At the r2SCAN+rVV10 shifted to the HSE06 gap level, gibbsite aluminium hydroxide shows a direct optical absorption onset E$_{onset}$ at 1 μm⁻¹ of 7.37 eV, a calculated absorption threshold measured from the band-gap energy of 0.05 eV, a direct optical absorption onset E$_{onset}$ at 10 μm⁻¹ of 8.09 eV, an absorption coefficient at 589 nm from direct transitions of 0.00 per μm and a η$_{max}$ of an ideal 0.5 μm thick solar cell (direct transitions only) of 0.0 %.
At the r2SCAN+rVV10 level, InAl4Te7 (Pmn21) shows an occupation n_5p per Te atom of 4.4 and an occupied Te 5p band center relative to the valence band maximum of -2.40 eV.
At the r2SCAN shifted to the HSE06 gap level, trigonal Cs$_{2}$Na$_{12}$S$_{7}$ (P$\bar{3}$, trigonal) shows an ordinary-ray index of refraction at a wavelength of 589 nm of 1.98 and a n (E ∥ c, λ = 589 nm) of 1.99.
According to DFT-r2SCAN, orthorhombic CsTlSO$_{4}$ (Cmcm, orthorhombic) has an electron effective mass m* of 0.59 mₑ.